Formula; Space group; Case; Theory; Remark; Result
W2Mo2S5Se3; P3m1; -; PBE+D3(BJ); -; "a 3.197 angstrom; c-axis lattice parameter 24.65 angstrom"
Al4Ag3; I4/mmm, No. 139; N_i[0] center, 35-atom supercell, Ag-rich conditions; r2SCAN meta-GGA; doubtful: it includes the strain energy of another functional's geometry; formation energy 0.03 eV
MgCdZn2S4; R3m; -; GGA-PBE; -; formation energy per atom -0.89 eV/atom
MoSTe; Cm, No. 8; isolated sheet, number of layers: 1; PET-OMAD-S+D3(BJ) (machine-learned potential); -; formation energy per atom -0.47 eV/atom